r²SCAN+rVV10//rev-vdW-DF2 predicts that the reaction SiHCl3* → SiHCl2* + Cl* on Ni/Si-terminated NiSi(111) precovered with 1.9 dmap per nm² (1.54 nm² cell, dmap: 1-dimethylamino-2-propoxide) (remark: the same calculation in rev-vdW-DF2 missed its lab check on clean surfaces' barriers; the layer has a lower arrangement that the search missed; any barrier to entering the layer is left out; the saddle is mainly another motion than the bond's breaking) has an energy of the activated complex relative to the reactant in the gas phase of 0.06 eV.

PBEsol on HSE06 geometries gives Si on As's site next to a vacancy of As in zinc-blende GaAs (space group F-43m) (charge -1, spin 1/2, about C1 symmetry, nucleus: Ga with 3 As at 2.51 to 2.65 Å and 1 Ga at 2.90 Å, 3.57 Å from the atom with the most spin) (remark: this charge is never the stable one; the isotropic part lacks core polarization) an A_iso(⁶⁹Ga) of 229 MHz and a dipolar hyperfine coupling T(⁶⁹Ga) (A∥ = A_iso + 2T) of 6.20 MHz.

transition-state theory with Eckart tunneling on ωB97M-V//ωB97X-D3(BJ) predicts that the gas-phase abstraction Co(Me-amd)2 + H → Co(CH3NC(CH3)NCH2)(Me-amd) + H2 (Me-amd: N,N'-dimethylacetamidinate) (remark: not checked against measurements; spin-contaminated; part of the path wasn't followed, so the barrier may be higher; overstated, as the saddle lies below the reactants) has a log10 of the fraction of collisions leading to reaction at 100 °C (high-pressure limit) of -2.5, a log10 of the fraction of collisions leading to reaction at 200 °C (high-pressure limit) of -2.6, a log10 of the fraction of collisions leading to reaction at 300 °C (high-pressure limit) of -2.7 and a log10 of the fraction of collisions leading to reaction at 400 °C (high-pressure limit) of -2.8.

HSE06 on r²SCAN geometries predicts that an O atom (bonded to 1 In, 1 Ga and 2 Zn; 2.76 Å from the defect) at an O vacancy with one H 2.3 Å away (charge -1; as H on metal; the missing O was bonded to 3 In and 1 Ga; the metals nearest to the vacant site are In at 1.9 Å, In at 1.9 Å, Ga at 2.1 Å, In at 2.6 Å and Ga at 3.6 Å) in glassy InGaZnO₄ (remark: such values missed their lab check; a learned potential made the glass; it may ionize in a larger cell; metals trap two of the electrons, and in HSE06 such forms are almost never as stable as charge +1) has a NQCC C_Q for ¹⁷O of 1.50 MHz.

PBEsol ΔSCF on HSE06 geometries gives a Si atom (bonded to 1 F at 1.60 Å, 1 O at 1.62 Å, 1 Si at 2.32 Å and 1 Ge at 2.37 Å; bonded to the added F; 0.5 Å into the Si0.5Ge0.5 from the Si0.5Ge0.5/SiO2 interface at the channel's lower face) at a Si dangling bond (backed by one Ge, one O and one Si) with added F (charge 0; 0.2 Å into the amorphous SiO2 from the Si0.5Ge0.5/SiO2 interface at the channel's lower face) in a stack of HfO₂/SiO₂ on s-Si₀.₅Ge₀.₅(001) (pseudomorphic to Si) (remark: atoms' shifts narrowly missed their lab check; one small model of the interface; the alloy is an ordered stand-in; the frozen core made Si's shifts 12% too large in test molecules) a XPS binding-energy shift of Si 2p from the same atom's defect-free value of 0.76 eV, a Si 2p ΔBE, initial-state part (with defect minus without, same atom) of 0.62 eV and a final-state (screening) contribution to the Si 2p binding energy shift relative to the same atom in the defect-free structure of 0.14 eV.

r²SCAN+rVV10 gives a H adatom on Al(110) a closest Al separation at the diffusion saddle point (lowest-barrier hop) of 1.72 Å, a vertical distance above the clean surface's outermost atom at the saddle of the minimum-barrier hop of 1.33 Å, a q_Bader at the saddle point of the easiest hop of -0.85 e and an adatom local spin magnetic moment, magnitude, by Hirshfeld analysis at the saddle of the minimum-barrier hop of 0.00 μB.

rev-vdW-DF2 predicts that a 5-layer stack of BN in Ab Bc Cb Ac Cb stacking (stacking order: bottom → top, anions: uppercase) (remark: not checked against measurements; this method probably binds layers somewhat too strongly) has a binding energy per interface between layers of 21.26 meV/Å^2.

RPBE + harmonic transition-state theory on rescaled r²SCAN geometries and vibrations predicts that Clᵢ migration in trinickel aluminide (space group Pm3̄m) (Cl₂ pressure of 1 bar, dilute limit assumed, compound phases excluded) (remark: not checked against measurements; run without spin, though r2SCAN would give the crystal moments; the small cell strains the interstitial, raising its energy; the small cell strains the saddle, raising its energy) has a base-10 logarithm of the permeability in atoms per meter per second at 100 °C of -51.6, a base-10 logarithm of the permeability in atoms per meter per second at 400 °C of -20.5 and a base-10 logarithm of the permeability in atoms per meter per second at 800 °C of -6.1.

RPBE//rev-vdW-DF2 predicts that the reaction Pt(MeCp)* + O* → Pt(cyclo[C(CH2)CHCHCHCH])* + OH* on Pt(111) (remark: the barrier may be too low, as DFT didn't follow the whole path) has an ETS − EIS, with the reactants adsorbed separately as the initial state of 1.19 eV.

r²SCAN ΔSCF on r²SCAN+rVV10 geometries gives a C atom (in C4H12N2Zr; bonded to 3 H and N; one of 4 alike) of the adsorbed product of the step O-H* + O-Zr(NMe2)3* → (O)2Zr(NMe2)2* + HNMe2 (earlier: Zr(NMe2)4 binds at O-H and loses NMe2 as HNMe2) on hydroxylated (1̄11) face of monoclinic-phase HfO₂ bearing 2.3 terminal and 2.3 bridging OH groups per square nanometer (surface coverage 0.76 nm⁻²) (remark: its lab check passed, but had no case like this; the product may have lower forms) a C 1s BE (vs. E_vac of the adsorbate-free surface, one-point calibration to experiment) of 290.49 eV.

r²SCAN-D4//ωB97X-D3(BJ) predicts that the gas-phase dissociative ionization e⁻ + PdCp2 → PdCp + Cp⁺ + 2 e⁻ (remark: not checked against measurements; a ground state's spin is unsure; a structure keeps a stray imaginary mode) has a thermochemical threshold Eth(0 K) of 10.91 eV.

DFT-r2SCAN predicts that GaSb (F-43m) with Mg on 6.25% of the Ga sites (1.1×10²¹ cm⁻³) (periodic array of neutral dopants, at the undoped r2SCAN+rVV10 lattice, no spin-orbit coupling) (remark: not checked against measurements) has a depth of the Fermi level below the VBM (pristine host, same hole density, compensating jellium) of 0.385 eV.

r²SCAN+rVV10 gives the etch step CF4(g) → CF3 (on 2 Ti) + F (on 1 Ti) (CF4 breaking its C-F bond) on unpassivated TiN(100) surface (cell area 1.16 nm²) an interatomic F-C distance in the activated complex (bond cleaved by the reaction) of 1.72 Å and a lower bound on the imaginary frequency of the first-order saddle point of 591 1/cm.

TASK on r²SCAN+rVV10 geometries gives 2H-MoSe2 (P63/mmc) with Re on 4.17% of the Mo sites (6.7×10²⁰ cm⁻³) (bulk layered crystal, periodic array of neutral dopants, at the undoped r2SCAN+rVV10 lattice, no spin-orbit coupling) (remark: the same calculation in HSE06 missed its lab check) a calculated dopant-induced band-gap change ΔEg between host-derived band edges of -0.009 eV.

PW6B95-D3(BJ)//ωB97X-D3(BJ) predicts that the reactant complex of the gas-phase reaction Hf(N(CH3)2)4 + C6H5OH → Hf(OC6H5)(N(CH3)2)3 + HN(CH3)2 (singlet; second reactant: a molecular model of a phenolic hydroxyl; surface modeled: an oxidised carbon mask, or a resist) (remark: not checked against measurements) has a ΔH(298 K) relative to separated reactants of -41.5 kJ mol⁻¹.

rev-vdW-DF2 predicts that the reaction Ru(dmpd)2* + O* → Ru(CH3C(CH)CHC(CH2)CH3)(dmpd)* + OH* on Ru(0001) precovered with 7.5 O per nm² (1.59 nm² cell, dmpd: 2,4-dimethylpentadienyl) (remark: this method missed its lab check on clean surfaces' barriers; the clean surface's cell may differ in width) has a transition-state destabilization relative to the clean surface, both energies referenced to the gas (positive = less stable) of 0.67 eV.